{"formula": "rhombohedral Al6Se3S2", "sg": "R-3m, rhombohedral", "xc": "r2SCAN meta-GGA", "D_calc [g/cc]": 3.217, "average nearest-neighbor distance [angstrom]": 2.562, "length of lattice vector a [angstrom]": 3.530, "c-axis lattice parameter [angstrom]": 66.41, "average first-shell bond length around the Al site [angstrom]": 2.833}
{"formula": "trigonal HfSnPtTe6", "sg": "P3m1, trigonal", "xc": "r2SCAN+D3(BJ)", "D_calc [g/cc]": 7.899, "average nearest-neighbor distance [angstrom]": 2.840, "length of lattice vector a [angstrom]": 4.051, "c-axis lattice parameter [angstrom]": 18.61, "⟨d_NN⟩ (Te site, 3-fold coordination) [angstrom]": 2.842}
{"formula": "monoclinic Mo2WSe6", "sg": "C2/m, monoclinic", "xc": "r2SCAN+rVV10", "D_calc [g/cc]": 7.213, "average nearest-neighbor distance [angstrom]": 2.504, "length of lattice vector a [angstrom]": 14.35, "b [angstrom]": 3.352, "c-axis lattice parameter [angstrom]": 8.753, "conventional unit-cell parameter β [°]": 111.7}
{"formula": "cubic InBr", "sg": "Pm-3m, cubic", "expt.": "InBr (orthorhombic, Cmcm): density 4.96 g/cm³ (298 K)", "xc": "HSE06 hybrid DFT", "D_calc [g/cc]": 5.082, "average nearest-neighbor distance [angstrom]": 3.457, "length of lattice vector a [angstrom]": 3.992, "⟨d_NN⟩ (In site, 8-fold coordination) [angstrom]": 3.457}
{"formula": "Co3Cu5", "sg": "P4/mmm", "xc": "DFT (PBEsol)", "D_calc [g/cc]": 9.332, "average nearest-neighbor distance [angstrom]": 2.445, "length of lattice vector a [angstrom]": 2.445, "⟨d_NN⟩ (Cu site, 12-fold coordination) [angstrom]": 2.501}
{"formula": "Co2Ni3Pt5Cu6", "sg": "P1", "case": "P1 order with 41% unlike pairs", "xc": "r2SCAN meta-GGA", "D_calc [g/cc]": 13.55, "average nearest-neighbor distance [angstrom]": 2.507, "length of lattice vector a [angstrom]": 4.567, "b [angstrom]": 5.331, "c-axis lattice parameter [angstrom]": 9.135}
{"formula": "hexagonal LaCuSe2", "sg": "P63/mmc, hexagonal", "expt.": "LaCuSe2 (monoclinic, P21/c): density 6.65 g/cm³ (X-ray)", "xc": "HSE06 hybrid DFT", "D_calc [g/cc]": 4.446, "average nearest-neighbor distance [angstrom]": 2.450, "length of lattice vector a [angstrom]": 4.562, "c-axis lattice parameter [angstrom]": 14.94, "average first-shell bond length around the Se site [angstrom]": 2.261}
{"formula": "alpha-PbO", "sg": "P4/nmm, tetragonal", "expt.": "density 9.334 g/cm³ (litharge, 300 K, X-ray cell volume), a = 3.98, c = 5.02 Å (tetragonal)", "xc": "rVV10", "D_calc [g/cc]": 9.626, "average nearest-neighbor distance [angstrom]": 2.273, "length of lattice vector a [angstrom]": 3.564, "c-axis lattice parameter [angstrom]": 6.064, "⟨d_NN⟩ (Pb site, 4-fold coordination) [angstrom]": 2.499}